At the PBEsol level, BaCa6 (R-3) shows an enthalpy of formation of 0.02 eV atom⁻¹.
At the BEEF-vdW level, C₁₀H₈N₂ (P2₁/c, No. 14) shows a computed direct band gap of 3.359 eV.
At the r2SCAN level, Ni₇AgIn₄ (Imm2, No. 44) (at 10 GPa) shows a maximum first-shell bond length around nickel of 2.942 angstrom and a relative volume change of -5.826 %.
According to vdW-DF-C09, HfIrIn₅ (P4/mmm, No. 123) has an enthalpy of formation of -0.09 eV atom⁻¹.